Within r2SCAN with HSE06 band edges + a polaron self-interaction correction, yttrium-site gallium in Al3 N4 Y1 (#8) (alloy with ordered site occupancies, growth conditions best suited to forming the defect, μ_Ga − μ_Ga(elemental) = 0 eV, μ_Y − μ_Y(elemental) = -2.62 eV) (remark: the host itself is unstable; the chemical potentials are unsure; not checked against measurements) is found to have a defect formation energy at the valence band maximum (q = +1) of -2.61 eV.

Within r2SCAN+rVV10, a surface Cu atom (bonded to 9 Cu, and to In of the adsorbate; level with the adsorbate-free surface's top heavy atom; one of 3 alike) beside intact adsorbed InMe3 on bare Cu(111) slab (θ = 1.14 nm⁻²) (remark: at best metastable, as a reacted form is lower) is found to have a minimum Cu–Cu bond length of 2.50 Å, a longest Cu–Cu bond of 2.53 Å and a distance from surface Cu to the bonded In atom of the adsorbate of 2.82 Å.

Within r2SCAN+rVV10, a freestanding HfO2 membrane with (001) faces and 6 cation layers, derived from the antipolar orthorhombic Pbca polymorph (indexed with a = 10.0 Å, b = 5.2 Å, c = 5.0 Å, coverage of 2 H2O per 52 Å² on each surface) (remark: not checked against measurements; sensitive to the arrangement of H) is found to have a layer-averaged cation Bader charge (cation layer 1, numbered from the side with the higher vacuum level) of 2.63 e, a layer-averaged cation Bader charge (cation layer 2, numbered from the side with the higher vacuum level) of 2.65 e, a layer-averaged cation Bader charge (cation layer 3, numbered from the side with the higher vacuum level) of 2.66 e, a layer-averaged cation Bader charge (cation layer 4, numbered from the side with the higher vacuum level) of 2.66 e, a layer-averaged cation Bader charge (cation layer 5, numbered from the side with the higher vacuum level) of 2.66 e and a layer-averaged cation Bader charge (cation layer 6, numbered from the side with the higher vacuum level) of 2.63 e.

cluster of 5 Ta atoms on Ru(0001) (adsorption only, no surface reaction) was studied in r2SCAN+rVV10 (remark: this method missed its lab check; the program warned about an electronic state), where its energy of the heaped or upright form less the flat-lying form equals 1.54 eV.

Zirconium-site aluminum in ordered Hf0.5Zr0.5O2 (#7) (polar orthorhombic phase, Hf and Zr in alternate (001) planes, charge +1, spin 1, about C1 symmetry, nucleus: Hf with 7 O at 2.09 to 2.21 Å, 2.17 Å from the atom with the most spin) was studied in HSE (remark: a lower, rearranged state exists; the isotropic part lacks core polarization), where its Hf-177 isotropic HFCC equals -10.1 MHz and its b(¹⁷⁷Hf) in A∥ = a + 2b equals -0.42 MHz.

An O atom (bonded to 3 In and 1 Zn; 3.24 Å from the defect) at interstitial H (charge -1; as H on metal; nearest metals In at 1.9 Å, In at 1.9 Å, Ga at 2.8 Å, Ga at 2.9 Å and In at 3.2 Å) in amorphous In-Ga-Zn oxide (In:Ga:Zn = 4:2:3) was studied in r²SCAN (remark: not checked against measurements; a learned potential made the glass; usually not the lowest form at this charge; without the cell's charged background, about 0.2 eV higher per unit of positive charge; with the core hole its sign may differ), where its initial-state ΔBE(O 1s) vs. the O mean in the defect-free film equals -0.65 eV and its initial-state chemical shift of the O 1s XPS binding energy from the same atom's defect-free value equals -0.10 eV.

Within rev-vdW-DF2, a 5-layer stack of MoS2 in AbA CaC BcB CaC AcA stacking (sites lettered from the bottom, anions in capitals) (remark: not checked against measurements) is found to have a unit-cell parameter frozen at the single-layer value of 3.163 Å, an interlayer binding energy per van der Waals gap of 22.69 meV Å⁻², a ΔV (top vacuum − bottom vacuum) of 62.9 mV and a vertical electric polarisation P_2D (upwards taken as positive) of 0.557 pC/m.

Ni1 Te1 (#166) (crystal structure from r2SCAN) was studied in HSE (remark: without dispersion, so weakly bound layers or chains may lie too far apart), where its areal ballistic conductance for transport normal to the (0001) plane equals 0.500 ×10¹⁵ S/m², its areal ballistic conductance for transport normal to the (10-10) plane equals 0.695 ×10¹⁵ S/m², its areal ballistic conductance for transport normal to the (11-20) plane equals 0.682 ×10¹⁵ S/m² and its areal ballistic conductance for transport normal to the (10-11) plane equals 0.687 ×10¹⁵ S/m².

Within r²SCAN, palladium on a lattice site in diamond cubic Si (q = 0) (remark: such values missed their lab check; the ground state's spin is unsure; one k-point can split like atoms by about 0.3 eV; the frozen core may make Si's shifts 10 to 20% too large) is found to have a Si 2p binding energy shift from the defect-free crystal in the initial-state approximation, for one atom 3.7 Å from the defect centre (lower value of 2 site types at this distance) of -0.10 eV, an initial-state Si 2p core-level binding energy shift relative to the pristine crystal for an atom 3.7 Å from the defect center (higher value of 2 inequivalent site types at that distance) of 0.02 eV, a mean initial-state Si 2p binding energy shift of 2 atoms at 3.8 Å from the defect centre, relative to the pristine crystal of 0.07 eV, a Si 2p XPS binding energy shift from the pristine host (initial-state approximation, one atom 3.9 Å away from the defect center) of 0.06 eV, a ΔE_B(Si 2p) relative to the perfect crystal (initial state, mean of 2 atoms 4.0 Å from the defect centre, 3rd highest value among 3 kinds of site there) of -0.22 eV and a Si 2p BE(defective) − BE(pristine), initial state only, single atom, 2nd highest value of 3 kinds of site at 4.0 Å from the defect centre of -0.08 eV.

Within r²SCAN, an In atom (neighbours O at 2.15, 2.18, 2.18, 2.26 and 2.30 Å; H at 1.89 Å; nearest metal Ga at 3.02 Å; 1.89 Å from the defect) at interstitial H (charge -1; as H on metal; nearest metals In at 1.9 Å, In at 1.9 Å, Ga at 2.8 Å, Ga at 2.8 Å and Zn at 3.2 Å) in amorphous InGaZnO4 (remark: not checked against measurements; a learned potential made the glass; usually not the lowest form at this charge; includes a lasting rearrangement of the glass; without the cell's charged background, about 0.2 eV higher per unit of positive charge; with the core hole its sign may differ) is found to have an initial-state ΔBE(In 1s) vs. the In mean in the defect-free film of 0.22 eV and an initial-state chemical shift of the In 1s XPS binding energy from the same atom's defect-free value of -0.17 eV.

The reaction [C4H8O]H* + Ru(EtCp)2 → [C4H8O]Ru(EtCp)* + EtCpH (Ru(EtCp)2 = bis(ethylcyclopentadienyl)ruthenium) at a full inhibitor layer of butanal (bound by butanal + H* → C4H9O*; 3.0 per nm²) on hydroxylated monoclinic ZrO2 (-111) surface with a bridging OH density of 4.5 nm⁻² (1.33 nm² periodic slab, gas held at 10 Pa) was studied in transition-state theory on r2SCAN+rVV10 (remark: not checked against measurements; the separated products may be too high; with estimated vibrations), where its Arrhenius activation energy for product desorption into the gas phase at 250 °C equals 0.39 eV, its log10 of the pre-exponential factor for product desorption in s⁻¹ at 250 °C equals 16.3 and its log10[k_des(product) (s⁻¹)] at 250 °C equals 12.6.

A C atom (bonded to O and 2 C, and to Rh of the surface; C-O 1.40 Å, C-C 1.44 to 1.50 Å, C-surface Rh 2.12 Å) of intact adsorbed acetylacetone (enol) on bare Rh(111) (coverage 1.01 per nm²) was studied in RPBE ΔSCF on r2SCAN+rVV10 geometries (remark: not checked against measurements), where its core-level C 1s binding-energy shift (relative to C bonded to O and 2 C in gaseous Hacac, 1.31, 1.38 and 1.49 Å from its heavy neighbours, after adding the adsorbate-free surface's work function) equals -1.99 eV.